Simulation summary

Calculations on a vacancy on the B sublattice in kotoite-type Mg3(BO3)2 with r2SCAN with HSE06 band edges (remark: further charges may be stable) yield a zero phonon line (electron capture at charge -1) of 3.78 eV, a relaxation energy (electron capture at charge -1) of 0.94 eV, a mean phonon energy (electron capture at charge -1) of 69 meV, a lower bound on the Huang Rhys factor (electron capture at charge -1) of 13.6, a classical barrier to nonradiative capture (electron capture at charge -1) of 2.15 eV and an emission peak if radiative (electron capture at charge -1) of 2.84 eV. Calculations on interstitial Bi in Sr4BiI5 (C2/m) with r2SCAN+rVV10 with HSE06 band edges (remark: further charges may be stable) yield a zero phonon line (hole capture at charge 0) of 1.15 eV, a relaxation energy (hole capture at charge 0) of 0.36 eV, a mean phonon energy (hole capture at charge 0) of 12 meV, a classical barrier to nonradiative capture (hole capture at charge 0) of 0.43 eV, an emission peak if radiative (hole capture at charge 0) of 0.79 eV and an emission width at 300 K (hole capture at charge 0) of 0.33 eV.